Crystal	Space group	System	Functional	Volume per atom [Å^3/atom]
Ni2AgCu5	Pmm2, No. 25	-1% [100] uniaxial strain	EAM (force field)	12.5